formula  symmetry  system  method  result  measured
zinc-blende GaN  #216  external pressure of 3 GPa  DFT-PBEsol  calculated smallest direct gap 1.658 eV  GaN (zincblende, F-43m) at ambient pressure: band gap 3.28 eV
IrCuAl2  #186  +1.2% uniaxial strain parallel to [1-100]  DFT-PBEsol  density of states within about 0.2 eV of the Fermi level 0.412 states/eV per atom; energy relative to the unstrained cell 1.365 meV/atom; uniaxial stress, positive in tension 2.479 GPa  -